Computed values

EuMnSbF (space group Pmmn, orthorhombic), at 4.5 GPa; PET-OMat-S (machine-learned potential); lowest zone-center optical phonon frequency (negative if imaginary): 62.56 cm⁻¹
V2Te (space group I4/mmm); TM; calculated energy band gap: 0.0 eV
HgSnSeTe (space group P3m1, trigonal); HSE06 hybrid DFT; calculated energy band gap: 0.0 eV
InGaSSe2 (space group Cc, monoclinic), -1.5% isotropic strain within the (010) plane; HSE06 hybrid DFT; calculated energy band gap: 2.1 eV
InAl3PSb3 (space group R3m, rhombohedral); PBEsol+D3(BJ); CBM effective mass: 0.09 m₀
CaSc2Ni3 (space group P4/mmm, tetragonal); PET-OMat-S (machine-learned potential); V/N: 17 Å^3/atom
MgCuAgSiSe4 (space group I-4, tetragonal); DFT (PBEsol); V/N: 23 Å^3/atom
MgY2ScO (space group P4/mmm, tetragonal); SevenNet-0 (machine-learned potential); shear modulus (VRH average): 38.50 GPa; isotropic Young's modulus in the Voigt–Reuss–Hill (VRH) scheme: 99.48 GPa; elastic constant C11: 138.4 GPa; elastic constant C12: 35.08 GPa; elastic constant C13: 57.33 GPa; elastic constant C33: 144.1 GPa
CdGaF6 (space group R-3, rhombohedral); r2SCAN+SOC; average DOS within approximately ±0.2 eV of the Fermi level: 1.143 states/eV per atom
Mo8Pd (space group I4/mmm, tetragonal); MACE-MPA-0 (machine-learned potential); shear modulus (VRH average): 68.09 GPa; isotropic Young's modulus in the Voigt–Reuss–Hill (VRH) scheme: 188.1 GPa; elastic constant C11: 339.6 GPa; elastic constant C12: 226.8 GPa; elastic constant C13: 213.8 GPa; elastic constant C33: 391.4 GPa
α-lithium oxide; r2SCAN+rVV10; calculated energy band gap: 5.7 eV [experimental value: band gap 8.0 eV (single crystal)]
AuCuSb2 (space group Amm2, orthorhombic); DFT (PBEsol) (remark: without LO-TO splitting); highest optical phonon frequency at Γ: 194 cm⁻¹
ZnHfO3 (space group R-3, rhombohedral); HSE06 hybrid DFT; calculated energy band gap: 5.7 eV
BaCd2O3 (space group Immm, orthorhombic); DFT-LDA; lowest zone-center optical phonon frequency (negative if imaginary): -172.9 cm⁻¹
SrPdCuGe2 (space group I-4m2, tetragonal), at 16 GPa; HSE06 hybrid DFT; V/N: 17 Å^3/atom
Sr2As2O2Se3 (space group C2/m, monoclinic); AK13 (remark: doubtful); hole eff. mass (directional harmonic avg.): 0.356 m₀
La4RuCu (space group Cmmm, orthorhombic); HSEsol; average DOS within approximately ±0.2 eV of the Fermi level: 1.109 states/eV per atom
Pb2MgSSe2 (space group Imm2), +1.5% uniaxial strain along [100]; DFT (PBEsol); lowest zone-center optical phonon frequency (negative if imaginary): 42.85 cm⁻¹
MoCo2NiAl2 (space group I4mm); DFT (PBEsol); bulk modulus B: 211 GPa
Zn2Ge2PAs3 (space group C2, monoclinic); MACE-MPA-0+D3(BJ) (machine-learned potential); formation energy: -0.1 eV atom⁻¹
Mg3Zn3Y4Mn2 (space group I4/mmm, tetragonal); r2SCAN meta-GGA; V/N: 22 Å^3/atom
Ag3As11 (space group Cm, monoclinic); r2SCAN meta-GGA; V/N: 25 Å^3/atom
gallium tantalate (space group Cmmm, orthorhombic), uniaxial strain ε = +2% along [010]; DFT (PBEsol); V/N: 11 Å^3/atom
KY2FeO6 (space group R-3, rhombohedral); r2SCAN meta-GGA; elastic constant C44: 34.21 GPa; maximum atom-resolved spin moment: 2.433 Bohr magnetons; νH: 0.252; longitudinal acoustic velocity (polycrystalline average): 5.397 km/s; transverse elastic wave velocity in the polycrystal: 3.106 km/s; Debye temperature from elastic constants: 427.2 K
NaCdClBr2 (space group P21/m, monoclinic); WC; calculated energy band gap: 3.2 eV
VNb3CN3 (space group P3m1); DFT (PBEsol); electron-phonon resistivity at 300 K: 25 μΩ·cm
La2VNiO6 (space group R-3, rhombohedral); PET-OMat-S (machine-learned potential) (remark: not the ground state; without LO-TO splitting); highest optical phonon frequency at Γ: 660 cm⁻¹
Ti2NiAu (space group P4mm, tetragonal); DFT (PBEsol); average DOS within approximately ±0.2 eV of the Fermi level: 0.763 states/eV per atom; mean carrier speed at the Fermi energy: 2.883 10⁵ m/s
Hf2ZrSSe5 (space group Cm, monoclinic); BEEF-vdW; formation energy: -1.4 eV atom⁻¹
RuCuBi2O6 (space group R3, rhombohedral), at 2 GPa; r2SCAN meta-GGA (remark: not the ground state); magnetic moment: 0.3 μ_B/atom
Mg2ZnO3 (space group I4/mmm, tetragonal), at 4 GPa; r2SCAN meta-GGA; relative change in volume ΔV/V0: -2.120 %
RbHO (space group Cmc21, orthorhombic); DFT (PBEsol); lowest zone-center optical phonon frequency (negative if imaginary): 66.76 cm⁻¹; average electronic part of the relative permittivity: 2.717; long-wavelength refractive index n∞ averaged over polarisation directions: 1.648